Calculated properties

Nb10ZnAl4 in P2/m / DFT (r2SCAN) / shear modulus: 86 GPa / Young's modulus: 219 GPa
SnGe2 in Pmma / DFT (r2SCAN) / shear modulus: 38 GPa / Young's modulus: 93 GPa
TaGaSn in P4/nmm / DFT (r2SCAN) / shear modulus: 50.4 GPa / Young's modulus: 133 GPa
La2GaSe in Cmcm / DFT (r2SCAN) / shear modulus: 33 GPa / Young's modulus: 83 GPa
Ir5Cd2SiB2 in P4/mbm / DFT (r2SCAN) / shear modulus: 101 GPa / Young's modulus: 268 GPa
Mg2ZnO3 in C2/m / DFT (r2SCAN) / shear modulus: 108 GPa / Young's modulus: 268 GPa
CuMoO3 in P-1 / r²SCAN+U / shear modulus: 51 GPa / Young's modulus: 132 GPa
TiNb3Al8 in P4mm / DFT (r2SCAN) / shear modulus: 101 GPa / Young's modulus: 242 GPa
BiNb2S4 in C2 / r²SCAN+rVV10 / shear modulus: 31 GPa / Young's modulus: 82 GPa
ScZrN2 in P4/mmm / DFT (r2SCAN) / shear modulus: 179 GPa / Young's modulus: 431 GPa
Zr7SnO16 in P-1 / DFT (r2SCAN) / shear modulus: 83 GPa / Young's modulus: 217 GPa
Mn3Rh4Pd2Ga2Ge in P21/m / DFT (r2SCAN) / shear modulus: 65 GPa / Young's modulus: 174 GPa
Sc3InO6 in Ia-3 / DFT (r2SCAN) / shear modulus: 77 GPa / Young's modulus: 201 GPa
Ba3CaLaFe5O13 in P4/mmm / r²SCAN+U / shear modulus: 69 GPa / Young's modulus: 177 GPa
YTiSi in P4/nmm / DFT (r2SCAN) / shear modulus: 61 GPa / Young's modulus: 149 GPa
MoZn4In8Sn3Sb15Te in Pm / r²SCAN+rVV10 / shear modulus: 19 GPa / Young's modulus: 50 GPa